When the La-Ag-Zn compound La2AgZn5 [Cmcm] is calculated with DFT-r2SCAN, the enthalpy of formation is -0.35 eV/atom. When the Ho-Ir-Cu compound HoIrCu [Imma] is calculated with DFT-r2SCAN, the enthalpy of formation is -0.67 eV/atom. When CaSm2FeS5 [I4/mcm] is calculated with DFT-r2SCAN, the enthalpy of formation is -1.87 eV/atom. When hafnium niobium boride (HfNbB3) [Cmcm] is calculated with DFT-PBEsol, the enthalpy of formation is -0.97 eV/atom.